Computed values

crystal	space group	system	functional	modulus of rigidity [GPa]	E-modulus [GPa]
YCo3B2	P6/mmm, #191	NSP calculation	r²SCAN	134	335